We ran DFT-r2SCAN on Ta3Mo3C2N (space group P3) and found that its theoretical band gap is 0.00 eV.

As measured, unstrained AlN (wurtzite, P63mc) has a band gap of 6.0 eV (300 K). When wurtzite AlN (using the WN cell parameters) is calculated with revPBE, the theoretical band gap is 1.07 eV.

When Zr3Fe4Sb2 (space group P-62m) (+4.5% uniaxial strain along [11-20]) is calculated with SCAN, the theoretical band gap is 0.00 eV.

We ran PBE0@PBE on InAl₂N₃ (space group No. 9) (+0.75% (010) biaxial strain) and found that its theoretical band gap is 3.83 eV.

Experimentally, SnO2 (P42/mnm) has a band gap of 3.54 eV (rutile, 298 K, direct). When rutile SnO₂ is calculated with SCAN, the theoretical band gap is 1.70 eV.

We ran DFT-PBEsol on Hf3CN2 (space group P2/m) (+3% biaxial strain in the (100) plane, other dimensions held) and found that its theoretical band gap is 0.00 eV.

When HfTi2NbO8 (space group Cmmm) is calculated with DFT-r2SCAN, the theoretical band gap is 0.00 eV.

When SnZnO₂ (space group No. 99) is calculated with vdW-DF2, the theoretical band gap is 1.56 eV.